Relaxed structures from a DFT study of Bi on P's site at the In core of the 30° Shockley partial in InP (F-43m)

They can include metastable forms and reference structures, such as a clean host or a free molecule. Learned potentials proposed many of the starting structures, and made any amorphous part.

The defect in the dipole's cell (BiIn288P287, charge +1, net moment 1 μB), relaxed in r2SCAN:
576
Lattice="22.3452 -20.4671 0.9988 21.172 20.4671 -0.9253 0 0 16.707" pbc="T T T"
P 13.019 9.761 -0.388
In 27.54 7.231 -0.255
P 27.511 9.783 -0.256
In 15.442 10.619 -0.27
In 29.907 10.645 -0.341
P 17.895 6.386 -0.227
P 25.139 6.378 -0.195
In 20.312 7.227 -0.192
P 20.285 9.782 -0.207
In 22.698 10.629 -0.202
P 15.476 13.183 -0.245
P 22.702 13.185 -0.162
In 17.901 14.032 -0.167
In 25.107 14.039 -0.198
In 25.208 3.824 -0.135
P 18.006 16.59 -0.052
P 25.136 16.593 -0.113
In 15.859 0.439 0.033
In 22.934 0.416 0.024
In 20.421 17.469 -0.045
P 13.522 -0.482 0.139
In 13.548 -3.036 0.292
In 27.956 -2.983 0.252
P 30.528 -7.232 0.393
P 32.973 -3.745 0.412
In 11.177 -6.567 0.484
In 32.946 -6.336 0.489
P 11.227 -4.053 0.494
P 8.738 -7.283 0.62
In 6.352 -3.006 0.739
In 35.42 -2.95 0.854
P 6.397 -0.443 0.874
In 4.065 0.471 0.995
P 42.978 -0.439 1.105
In 40.591 0.432 1.172
P 4.411 3.005 1.245
P 35.664 -0.404 1.262
In 6.863 3.833 1.305
P 6.924 6.389 1.421
In 35.962 3.922 1.517
P 9.978 -0.639 1.631
P 35.974 6.461 1.557
In 9.363 7.201 1.618
P 11.895 2.917 1.718
P 33.546 3.159 1.716
In 31.141 7.295 1.702
P 31.13 9.837 1.731
In 11.8 10.66 1.667
In 14.306 3.816 1.847
P 14.251 6.37 1.77
P 28.753 6.412 1.834
P 16.66 9.781 1.829
In 26.308 10.634 1.838
In 28.796 3.862 1.894
P 21.523 6.377 1.903
In 16.672 7.223 1.854
In 23.931 7.227 1.893
P 23.904 9.782 1.883
In 19.08 10.627 1.884
P 19.1 13.185 1.924
P 26.307 13.187 1.875
In 21.514 14.042 1.938
P 31.302 -0.445 2.047
P 19.18 2.974 1.952
P 26.414 2.977 1.961
In 21.59 3.824 1.967
P 21.586 16.599 2.038
In 23.993 17.47 2.005
P 24.165 -0.439 2.113
In 12.247 0.407 2.143
In 19.341 0.426 2.132
In 26.558 0.425 2.077
In 33.545 0.68 2.147
In 21.951 -16.613 2.249
P 16.944 -0.431 2.182
P 19.543 -17.477 2.296
P 22.011 -14.057 2.335
In 24.428 -13.207 2.341
In 21.992 -6.392 2.339
P 21.913 -3.837 2.265
In 17.096 -2.983 2.296
In 24.319 -2.99 2.277
In 17.212 -13.181 2.396
P 17.203 -10.631 2.426
P 24.448 -10.648 2.371
In 19.613 -9.789 2.375
In 26.869 -9.805 2.417
P 19.582 -7.236 2.358
P 26.858 -7.243 2.385
In 14.751 -6.404 2.447
P 14.705 -3.849 2.407
P 29.23 -3.831 2.358
In 31.659 -2.977 2.432
In 29.279 -6.395 2.461
In 9.966 -3.103 2.477
P 31.73 -10.689 2.562
In 12.374 -9.814 2.565
P 12.356 -7.267 2.609
P 34.169 -7.229 2.603
In 7.535 -6.435 2.717
In 36.603 -6.412 2.828
P 7.565 -3.885 2.776
In 7.83 0.43 2.803
P 36.669 -3.846 2.923
In 39.118 -3.014 3.02
P 2.983 -0.438 3.104
P 39.372 -0.46 3.235
In 0.597 0.439 3.166
In 37.003 0.412 3.328
P 8.139 2.93 3.376
P 37.117 2.98 3.567
In 10.596 3.722 3.745
P 10.588 6.306 3.728
In 34.775 7.281 3.664
In 32.339 4.007 3.807
P 32.343 6.525 3.797
In 13.005 7.205 3.835
P 13.011 9.78 3.774
In 29.924 10.662 3.832
In 27.541 7.259 3.921
P 27.52 9.809 3.921
In 15.435 10.632 3.904
P 15.46 13.199 3.931
P 15.53 2.96 3.969
P 30.007 2.995 3.969
In 17.953 3.814 4.028
In 25.201 3.833 4.039
P 17.891 6.371 3.953
P 25.145 6.387 3.981
In 20.308 7.219 3.989
P 20.292 9.776 3.971
In 22.704 10.632 3.976
P 22.722 13.19 4.014
In 17.887 14.037 4.011
In 25.129 14.052 3.979
In 30.085 0.43 4.123
P 22.805 2.974 4.064
P 17.953 16.597 4.113
P 25.206 16.613 4.061
In 20.375 17.463 4.126
P 27.72 -0.451 4.199
P 20.572 -0.438 4.207
In 15.661 0.418 4.236
In 22.961 0.424 4.188
P 23.138 -17.471 4.337
In 25.559 -16.61 4.341
In 20.702 -2.989 4.344
In 18.345 -16.614 4.394
P 25.632 -14.054 4.434
In 20.805 -13.203 4.428
P 23.206 -7.242 4.435
In 18.375 -6.395 4.448
P 18.306 -3.843 4.379
P 25.553 -3.845 4.376
In 27.97 -2.998 4.417
P 13.222 -0.439 4.369
P 18.394 -14.056 4.472
In 28.057 -13.21 4.501
P 20.814 -10.645 4.462
P 28.091 -10.647 4.517
In 16.001 -9.795 4.525
In 23.23 -9.799 4.456
P 15.972 -7.246 4.518
In 25.624 -6.402 4.462
P 32.996 -3.757 4.543
In 13.475 -2.988 4.475
P 13.599 -10.648 4.622
In 30.519 -9.803 4.63
P 30.53 -7.227 4.569
In 11.114 -6.357 4.671
In 32.956 -6.346 4.666
P 11.058 -3.767 4.689
P 8.734 -7.255 4.797
In 6.446 -2.999 4.907
In 35.451 -2.998 5.015
P 6.745 -0.44 4.997
In 4.303 0.429 5.136
P 42.883 -0.443 5.29
In 33.543 0.671 5.311
P 35.785 -0.462 5.416
In 40.498 0.432 5.369
P 4.451 2.983 5.411
In 6.889 3.816 5.462
P 6.936 6.378 5.584
In 35.968 3.911 5.669
P 35.975 6.452 5.739
In 9.368 7.201 5.786
In 11.8 10.662 5.841
P 11.843 2.882 5.924
P 33.559 3.135 5.852
P 14.238 6.345 5.939
In 31.133 7.306 5.906
P 31.127 9.845 5.914
In 14.277 3.783 6.03
In 28.781 3.868 6.034
P 28.746 6.417 6.001
In 16.66 7.212 6.027
P 16.655 9.774 5.996
In 26.307 10.628 6.021
P 19.188 2.974 6.129
P 26.402 2.977 6.131
In 21.597 3.823 6.148
P 21.526 6.376 6.082
In 23.934 7.224 6.072
P 23.903 9.778 6.063
In 19.076 10.622 6.055
P 19.103 13.181 6.088
P 26.3 13.179 6.061
In 21.517 14.041 6.105
P 31.414 -0.4 6.184
P 21.595 16.6 6.184
In 24 17.479 6.153
P 16.967 -0.44 6.282
P 24.132 -0.444 6.298
In 19.359 0.425 6.27
In 26.514 0.425 6.269
In 21.932 -16.612 6.429
P 21.904 -3.842 6.443
In 24.308 -2.995 6.439
P 19.52 -17.478 6.476
P 22.002 -14.055 6.512
In 24.418 -13.199 6.519
P 24.446 -10.642 6.548
P 19.577 -7.238 6.542
In 21.987 -6.397 6.519
P 14.706 -3.858 6.535
P 29.243 -3.818 6.526
In 17.097 -2.991 6.456
In 31.673 -2.944 6.541
In 17.21 -13.183 6.573
P 17.201 -10.633 6.61
In 19.61 -9.792 6.555
In 26.869 -9.8 6.597
P 26.862 -7.238 6.561
In 14.757 -6.411 6.605
In 29.285 -6.385 6.635
In 12.105 0.399 6.564
P 31.732 -10.69 6.736
In 12.373 -9.818 6.703
P 12.358 -7.273 6.698
P 34.165 -7.228 6.785
In 7.529 -6.451 6.907
In 9.931 -3.103 6.919
In 36.597 -6.403 7.016
P 7.533 -3.905 7
P 36.645 -3.836 7.131
In 39.092 -2.997 7.203
P 3.01 -0.426 7.187
In 7.686 0.445 7.231
In 0.616 0.438 7.274
P 39.279 -0.438 7.441
In 36.889 0.466 7.578
P 8.093 2.963 7.579
P 9.935 -0.63 7.744
P 37.092 3.014 7.755
In 34.76 7.293 7.841
In 10.563 3.737 7.941
P 10.578 6.314 7.905
P 13.022 9.758 7.931
In 32.349 3.91 7.975
P 32.354 6.459 7.962
In 13.005 7.191 8.004
In 29.907 10.644 8.017
P 15.557 2.97 8.143
P 29.976 3.039 8.121
P 17.896 6.386 8.128
In 27.541 7.229 8.107
P 20.286 9.782 8.149
P 27.511 9.782 8.102
In 15.44 10.628 8.075
P 15.472 13.193 8.101
In 30.122 0.507 8.206
P 22.807 2.967 8.248
In 17.968 3.835 8.2
In 25.209 3.823 8.225
P 25.14 6.376 8.162
In 20.313 7.227 8.165
In 22.698 10.629 8.154
P 22.703 13.185 8.192
In 17.899 14.037 8.176
In 25.107 14.038 8.158
P 18.004 16.596 8.248
P 25.137 16.592 8.24
P 27.756 -0.434 8.335
In 20.419 17.471 8.284
P 20.531 -0.434 8.395
In 15.861 0.438 8.389
In 22.933 0.414 8.38
P 23.144 -17.474 8.499
In 25.567 -16.614 8.498
P 25.529 -3.848 8.537
In 20.694 -2.985 8.524
P 13.523 -0.482 8.494
In 18.332 -16.613 8.577
P 25.634 -14.058 8.598
In 20.8 -13.205 8.608
P 20.814 -10.648 8.638
In 23.228 -9.802 8.635
P 23.207 -7.246 8.611
In 18.361 -6.39 8.628
In 25.624 -6.404 8.637
P 18.289 -3.835 8.559
In 13.549 -3.036 8.648
In 27.93 -2.986 8.557
P 18.39 -14.056 8.651
In 28.063 -13.226 8.667
P 28.092 -10.66 8.691
In 15.985 -9.791 8.704
P 15.953 -7.237 8.7
P 30.527 -7.237 8.742
P 32.976 -3.746 8.663
P 13.573 -10.623 8.798
In 30.52 -9.815 8.807
In 11.177 -6.567 8.839
In 32.943 -6.335 8.844
P 11.228 -4.053 8.85
P 8.738 -7.283 8.976
In 6.353 -3.007 9.094
In 35.418 -2.924 9.218
P 6.397 -0.444 9.226
In 4.064 0.468 9.346
P 42.955 -0.436 9.442
In 40.559 0.429 9.504
P 35.615 -0.388 9.623
P 4.41 3.001 9.598
In 6.862 3.828 9.658
P 6.921 6.382 9.774
In 35.922 3.905 9.865
P 35.968 6.449 9.909
P 9.978 -0.64 9.986
In 9.361 7.192 9.969
In 11.812 10.621 9.998
P 11.894 2.917 10.071
P 33.524 3.121 10.051
P 14.248 6.374 10.117
In 31.145 7.287 10.063
P 31.132 9.831 10.086
In 14.305 3.818 10.198
P 28.76 6.394 10.187
In 16.669 7.226 10.205
P 16.655 9.785 10.176
P 23.904 9.78 10.24
In 19.075 10.633 10.235
In 26.309 10.631 10.197
P 26.306 13.185 10.231
P 31.221 -0.367 10.308
P 19.183 2.974 10.309
P 26.423 2.97 10.315
In 21.594 3.822 10.326
In 28.814 3.838 10.257
P 21.524 6.376 10.26
In 23.934 7.225 10.252
P 19.095 13.192 10.272
In 21.51 14.046 10.288
In 26.565 0.417 10.429
P 21.576 16.604 10.379
In 23.986 17.47 10.354
In 31.487 -2.872 10.516
P 16.948 -0.43 10.54
P 24.17 -0.443 10.466
In 12.247 0.407 10.497
In 19.347 0.426 10.491
P 19.53 -17.48 10.643
In 21.94 -16.618 10.598
P 21.918 -3.839 10.616
In 24.328 -2.994 10.625
P 22.004 -14.062 10.686
In 17.203 -13.186 10.749
In 24.421 -13.214 10.693
P 24.439 -10.655 10.724
In 19.61 -9.792 10.728
P 26.848 -7.255 10.738
P 19.581 -7.238 10.711
In 21.991 -6.394 10.693
P 29.143 -3.853 10.67
In 17.1 -2.982 10.653
In 33.505 0.65 10.686
P 17.201 -10.635 10.779
In 26.86 -9.815 10.769
In 14.752 -6.404 10.801
In 29.272 -6.414 10.806
P 14.707 -3.849 10.762
In 9.965 -3.104 10.832
P 31.729 -10.701 10.915
In 12.374 -9.816 10.921
P 34.188 -7.281 10.927
P 12.357 -7.268 10.964
In 7.534 -6.437 11.073
P 7.563 -3.886 11.132
In 36.606 -6.407 11.184
P 36.734 -3.841 11.25
In 7.828 0.427 11.157
In 39.168 -3.012 11.34
P 2.973 -0.438 11.451
In 0.584 0.435 11.506
P 39.382 -0.457 11.582
In 37.007 0.413 11.673
P 8.137 2.926 11.731
P 37.108 2.986 11.91
In 34.775 7.275 12.018
In 10.595 3.719 12.099
P 10.586 6.302 12.082
P 13.009 9.771 12.129
In 32.38 3.986 12.17
P 32.348 6.512 12.153
In 13.005 7.199 12.189
In 29.926 10.656 12.188
P 15.527 2.965 12.323
P 30.033 2.979 12.328
P 17.887 6.373 12.305
P 25.152 6.38 12.336
In 20.305 7.223 12.341
In 27.552 7.244 12.276
P 20.287 9.781 12.323
P 27.524 9.797 12.275
In 15.432 10.627 12.256
In 22.699 10.635 12.329
P 15.465 13.193 12.28
In 25.125 14.054 12.332
P 22.816 2.97 12.421
In 17.952 3.817 12.381
In 25.216 3.824 12.398
P 22.716 13.195 12.366
In 17.89 14.044 12.364
P 25.196 16.615 12.414
In 22.979 0.42 12.55
In 30.109 0.403 12.492
P 17.962 16.603 12.465
In 20.382 17.463 12.479
P 20.585 -0.437 12.564
P 27.727 -0.448 12.558
In 15.661 0.422 12.589
P 23.128 -17.476 12.685
In 18.331 -16.613 12.742
In 25.55 -16.619 12.692
P 18.314 -3.841 12.733
P 25.552 -3.848 12.731
In 20.714 -2.989 12.7
P 13.222 -0.438 12.722
P 18.393 -14.055 12.824
P 25.621 -14.065 12.786
In 20.803 -13.203 12.781
P 20.813 -10.646 12.815
In 23.227 -9.8 12.81
P 23.205 -7.243 12.789
In 18.377 -6.394 12.802
In 25.623 -6.405 12.816
Bi 33.035 -3.688 12.811
In 13.475 -2.988 12.829
In 27.967 -2.99 12.774
In 28.045 -13.23 12.854
P 28.07 -10.672 12.87
In 16.002 -9.796 12.879
P 30.497 -7.279 12.921
P 15.975 -7.247 12.872
P 13.602 -10.652 12.976
In 30.495 -9.844 12.984
In 32.953 -6.525 13.021
In 11.114 -6.359 13.025
P 11.059 -3.769 13.042
P 8.734 -7.259 13.151
In 6.438 -2.999 13.261
P 6.739 -0.44 13.35
In 35.726 -2.899 13.415
In 4.294 0.427 13.487
In 33.591 0.622 13.5
P 42.892 -0.443 13.643
In 40.508 0.433 13.717
P 35.896 -0.395 13.833
P 4.446 2.98 13.763
In 6.885 3.811 13.816
P 6.932 6.372 13.938
In 35.958 3.901 14.023
P 35.981 6.447 14.092
In 9.365 7.192 14.142
P 33.576 3.085 14.219
In 11.807 10.625 14.216
P 11.842 2.882 14.279
P 14.233 6.35 14.3
In 31.141 7.297 14.259
P 31.13 9.838 14.269
In 14.274 3.787 14.386
In 28.81 3.845 14.392
P 21.525 6.377 14.433
P 28.756 6.4 14.36
In 16.658 7.212 14.381
In 23.934 7.224 14.421
P 16.651 9.774 14.351
P 23.902 9.779 14.413
In 19.072 10.625 14.409
In 26.307 10.626 14.37
P 19.099 13.185 14.445
P 26.299 13.179 14.412
P 19.189 2.975 14.481
P 26.421 2.972 14.492
In 21.598 3.823 14.498
In 21.514 14.044 14.461
P 21.586 16.603 14.548
In 23.993 17.479 14.511
P 16.968 -0.439 14.634
P 31.45 -0.341 14.59
In 19.361 0.425 14.622
In 26.548 0.419 14.643
P 24.158 -0.443 14.664
P 19.517 -17.475 14.823
In 21.929 -16.613 14.779
P 21.918 -3.839 14.802
In 17.099 -2.99 14.807
In 24.328 -2.995 14.805
P 22.002 -14.056 14.865
In 17.212 -13.183 14.926
In 24.416 -13.2 14.872
P 24.443 -10.643 14.902
In 19.613 -9.79 14.909
P 19.581 -7.236 14.896
P 26.862 -7.24 14.916
In 21.992 -6.394 14.874
P 14.708 -3.858 14.887
P 29.204 -3.82 14.907
In 12.103 0.399 14.917
P 17.204 -10.632 14.964
In 26.865 -9.802 14.951
In 14.758 -6.411 14.958
In 29.288 -6.387 14.992
P 31.729 -10.701 15.091
In 12.375 -9.82 15.055
P 12.36 -7.274 15.052
In 31.585 -2.86 15.06
P 34.18 -7.276 15.167
In 7.527 -6.451 15.259
In 9.928 -3.102 15.27
In 36.607 -6.425 15.368
P 7.53 -3.905 15.352
P 36.729 -3.863 15.537
P 3.011 -0.426 15.543
In 39.152 -2.998 15.591
In 0.618 0.439 15.63
In 7.682 0.444 15.584
P 39.342 -0.439 15.82
In 36.976 0.499 15.945
P 8.092 2.962 15.933
P 9.933 -0.63 16.095
P 37.117 3.041 16.115
In 34.766 7.293 16.188
In 10.562 3.737 16.297
In 32.371 3.905 16.3
P 10.577 6.314 16.263
P 32.361 6.456 16.322
In 13.003 7.193 16.373
P 15.556 2.971 16.495
P 29.997 3.04 16.509
In 30.176 0.506 16.615
P 22.807 2.968 16.598
In 17.966 3.835 16.551
P 20.532 -0.433 16.746
P 27.8 -0.429 16.725
P 23.143 -17.472 16.852
In 18.354 -16.601 16.933
In 25.566 -16.613 16.851
P 18.291 -3.834 16.911
P 25.547 -3.839 16.916
In 20.695 -2.984 16.876
P 25.634 -14.057 16.952
P 18.401 -14.046 17.005
In 20.809 -13.197 16.962
In 28.063 -13.224 17.02
P 28.092 -10.657 17.044
P 20.82 -10.642 16.993
In 23.233 -9.796 16.99
P 23.213 -7.239 16.966
In 18.363 -6.389 16.981
In 25.63 -6.397 16.991
In 15.987 -9.79 17.056
P 15.955 -7.236 17.053
P 13.576 -10.622 17.152
In 30.52 -9.81 17.158
